At the r2SCAN level, AuPb2 on AlSb(110) shows an interfacial energy of 0.51 J m⁻².
According to r2SCAN, Cr3Si on CdSe(0001) has an interfacial energy of 1.62 J m⁻².
At the r2SCAN level, a ZrOs/α-Ga$_{2}$O$_{3}$(0001) Schottky contact shows an interfacial energy of -0.28 J m⁻².
At the r2SCAN level, an YNi/Si(111) Schottky contact shows an interfacial energy of -1.15 J m⁻².
At the r2SCAN level, an IrTe$_{2}$/4H-SiC(0001) Schottky contact shows an interfacial energy of 1.03 J m⁻².
According to r2SCAN, NbCr2 on GaN(0001) has an interfacial energy of 1.47 J m⁻².
At the r2SCAN level, TaNi2 on Ge(001) shows an interfacial energy of 0.74 J m⁻².
According to r2SCAN, TaRu on SiGe(110) has an interfacial energy of 0.10 J m⁻².